intermetallic Ba$_3$Al$_2$Sn$_2$ (Immm, No. 71), +2.4% biaxial (001) strain at constant perpendicular cell length by PET-OMat-S (machine-learned potential) => energy relative to the unstrained cell 8.706 meV/atom, mean in-plane stress, positive in tension 1.545 GPa
rhodium silver boride (Rh$_3$AgB$_4$) (Pmm2, No. 25), under uniaxial strain of +1% in the [001] direction by PET-OMAD-S (machine-learned potential) (remark: doubtful: it relaxed to a cell whose proportions differ from the given one's by over 8%) => energy relative to the unstrained cell 0.721 meV/atom, uniaxial stress, positive in tension 2.095 GPa
ordered CuIn$_{0.75}$Ga$_{0.25}$O$_2$ (P-3m1, No. 164), -0.75% isotropic strain within the (0001) plane by GGA-PBEsol => energy relative to the unstrained cell 1.056 meV/atom, mean in-plane stress, positive in tension -1.510 GPa
θ-alumina, +1.6% isotropic strain within the (001) plane by CHGNet 0.3.0 (machine-learned potential) => energy relative to the unstrained cell 4.366 meV/atom, mean in-plane stress, positive in tension 4.628 GPa
ordered VTa$_{0.5}$Nb$_{0.5}$O$_4$ (Immm, No. 71), under uniaxial strain of +1.6% in the [001] direction by SevenNet-0 (machine-learned potential) => energy relative to the unstrained cell 1.071 meV/atom, uniaxial stress, positive in tension 2.029 GPa
lithium oxide (Li$_2$O) (Fm-3m, No. 225), +3.6% biaxial (110) strain at constant perpendicular cell length by WC => energy relative to the unstrained cell 12.28 meV/atom, mean in-plane stress, positive in tension 6.231 GPa
ordered PbS$_{0.5}$Se$_{0.25}$Te$_{0.25}$ (Pm, No. 6), +2.25% biaxial (100) strain at constant perpendicular cell length by LDA => energy relative to the unstrained cell 8.310 meV/atom, mean in-plane stress, positive in tension 2.027 GPa
intermetallic TiTaNb$_2$Co$_4$ (Amm2, No. 38), under uniaxial strain of +0.8% in the [001] direction by PET-MAD-S 1.6 (machine-learned potential) => energy relative to the unstrained cell 0.491 meV/atom, uniaxial stress, positive in tension 1.423 GPa
Sc3Al2N5 (C2/m), +0.75% uniaxial strain along [100] by GGA-PBEsol => energy relative to the unstrained cell 0.717 meV/atom, uniaxial stress, positive in tension 3.221 GPa
zinc blende aluminum phosphide, under uniaxial strain of -3% in the [110] direction by GFN1-xTB (tight binding) => energy relative to the unstrained cell 6.496 meV/atom, uniaxial stress, positive in tension -3.306 GPa
silver copper iodide (AgCu$_5$I$_6$) (Pm, No. 6), under uniaxial strain of -0.75% in the [010] direction by SevenNet-l3i5 (machine-learned potential) => energy relative to the unstrained cell 0.172 meV/atom, uniaxial stress, positive in tension -0.252 GPa
KLi2BN2 (I4/mmm), +1.5% biaxial strain in the (110) plane by LDA => energy relative to the unstrained cell 2.184 meV/atom, mean in-plane stress, positive in tension 2.317 GPa
In$_2$SSe$_2$ (P-3m1, No. 164), -1% isotropic strain within the (0001) plane by LDA => energy relative to the unstrained cell 1.597 meV/atom, mean in-plane stress, positive in tension -1.076 GPa
wurtzite Si$_{0.5}$Ge$_{0.5}$, under uniaxial strain of -3.6% in the [0001] direction by GGA-PBEsol => energy relative to the unstrained cell 16.86 meV/atom, uniaxial stress, positive in tension -7.048 GPa
CsAuBr2Cl (Cm), under +3.38% shear between [100] and [010] by GGA-PBEsol => energy relative to the unstrained cell 0.555 meV/atom, shear stress 0.167 GPa
gallium aluminum nitride (Ga$_5$AlN$_6$) (P31m, No. 157), +1.5% isotropic strain within the (0001) plane by LDA => energy relative to the unstrained cell 6.888 meV/atom, mean in-plane stress, positive in tension 6.537 GPa
tantalum pentoxide (Ta$_2$O$_5$) (Pmmn, No. 59), -0.5% isotropic strain within the (001) plane by GGA-PBE => energy relative to the unstrained cell 1.271 meV/atom, mean in-plane stress, positive in tension -2.457 GPa
TiSi$_2$O$_6$ (C222, No. 21), under uniaxial strain of -2.4% in the [010] direction by r²SCAN => energy relative to the unstrained cell 2.399 meV/atom, uniaxial stress, positive in tension -1.928 GPa
ordered Cd$_{0.5}$Zn$_{0.5}$Se$_{0.5}$Te$_{0.5}$ (R3m, No. 160), +2.4% biaxial (10-10) strain at constant perpendicular cell length by LDA => energy relative to the unstrained cell 11.62 meV/atom, mean in-plane stress, positive in tension 2.728 GPa
Si$_5$CGe$_4$ (I-4m2, No. 119), +1% isotropic strain within the (001) plane by GFN1-xTB (tight binding) => energy relative to the unstrained cell 1.744 meV/atom, mean in-plane stress, positive in tension 1.419 GPa
HfNbO4 (Pmmn), biaxially strained by +1.5% in the (001) plane by PET-OMAD-S (machine-learned potential) => energy relative to the unstrained cell 8.303 meV/atom, mean in-plane stress, positive in tension 8.250 GPa
intermetallic Ti$_{12}$In$_2$TlSn (P-6m2, No. 187), under uniaxial strain of +0.75% in the [0001] direction by r2SCAN+SOC (remark: doubtful: it includes the strain energy of another functional's geometry) => energy relative to the unstrained cell -0.633 meV/atom
VReS4, sheet, +4.5% uniaxial strain along a shortest lattice vector, other dimensions held by MACE-MPA-0 (machine-learned potential) => energy relative to the unstrained cell 24.73 meV/atom, uniaxial stress, positive in tension 2.998 N/m
hexagonal molybdenum ditelluride, under uniaxial strain of +1.5% in the [11-20] direction by rev-vdW-DF2 => energy relative to the unstrained cell 1.879 meV/atom, uniaxial stress, positive in tension 1.576 GPa